Computed values

At the r2SCAN level, Cs$_{3}$CuPdS$_{4}$ (cesium copper palladium sulfide) in Cmcm shows a magnetic moment per atom of 0.0 Bohr magnetons per atom.
At the r2SCAN level, LuSc2RhC4 in Immm shows a magnetic moment per atom of 0.0 Bohr magnetons per atom.
At the r2SCAN level, Rh2Si in Pnma shows a magnetic moment per atom of 0.0 Bohr magnetons per atom.
According to r2SCAN, magnesium cyanamide (MgCN$_{2}$) in F222 has a magnetic moment per atom of 0.0 Bohr magnetons per atom.
At the r2SCAN level, La$_{2}$C$_{3}$N$_{6}$ in R$\bar{3}$c shows a magnetic moment per atom of 0.0 Bohr magnetons per atom.
At the r2SCAN level, Pb$_{3}$SnC$_{4}$O$_{12}$ in R3m shows a magnetic moment per atom of 0.0 Bohr magnetons per atom.
At the PBE level, the Ba-Au-Bi compound BaAu$_{2}$Bi$_{2}$ in P2$_{1}$/m shows a magnetic moment per atom of 0.0 Bohr magnetons per atom.
According to r²SCAN+rVV10, the Ca-Hf-Bi compound Ca$_{3}$HfBi$_{5}$ in P6$_{3}$/mcm has a magnetic moment per atom of 0.0 Bohr magnetons per atom.
At the r²SCAN+rVV10 level, UO2F2 in R-3m shows a magnetic moment per atom of 0.0 Bohr magnetons per atom.
According to r2SCAN, magnesium orthotitanate (Mg$_{2}$TiO$_{4}$) in R3m has a magnetic moment per atom of 0.0 Bohr magnetons per atom.
At the r²SCAN+rVV10 level, Bi$_{2}$Sn$_{3}$Se$_{6}$ (bismuth tin selenide) in C2/m shows a magnetic moment per atom of 0.0 Bohr magnetons per atom.
At the r²SCAN+D4 level, PtPo2 in P-3m1 shows a magnetic moment per atom of 0.0 Bohr magnetons per atom.
According to r²SCAN+rVV10, Nd$_{3}$PaN$_{4}$ (neodymium protactinium nitride) in Pm$\bar{3}$m (remark: 4f moments left out) has a magnetic moment per atom of 0.0 Bohr magnetons per atom.
According to r²SCAN+D4, GaTeBr in Pnnm has a magnetic moment per atom of 0.0 Bohr magnetons per atom.
According to HSE06, CaB$_{2}$S$_{4}$ in R$\bar{3}$ has a magnetic moment per atom of 0.0 Bohr magnetons per atom.
According to rev-vdW-DF2, Cu2GeTe3 in Imm2 has a magnetic moment per atom of 0.0 Bohr magnetons per atom.